Calculated properties

Ca6MoO8 [No. 225]
functional: r2SCAN+U+rVV10
largest atomic magnetic moment: 1.11 μ_B
net magnetization: 0.00 T
energetic preference for ferromagnetism over the lowest-lying alternative ordering: -3 meV per magnetic atom

ordered Ga1.5Al0.5O3 [No. 2], Si_i center
functional: r2SCAN, against HSE06's band edges
donor depth below Ec: 0.40 eV
distance of the deepest charge transition level from the closer band edge: 1.19 eV

Sc2Fe [No. 139], spin polarization neglected
functional: DFT-r2SCAN
formation enthalpy: 0.03 eV per atom

SrGa2Te4 [Cccm]
functional: DFT-r2SCAN
D_calc: 5.17 g/cm^3
decomposition energy (negative if stable): -20 meV atom⁻¹
atomization energy per atom: 3.25 eV per atom

Li2TcCl6 [No. 148]
functional: r2SCAN+rVV10
volume per atom: 21.1 A^3/atom

Ti4AgIn [No. 65]
functional: DFT-r2SCAN
theoretical E_gap: 0.00 eV

ScIr3B [No. 221], (221)-oriented surface
functional: r2SCAN+rVV10
surface energy γ: 2.63 J m⁻²

Sr24Sb7(BO3)8P [No. 164]
functional: DFT-r2SCAN
magnetic moment per atom: 0.00 μ_B/atom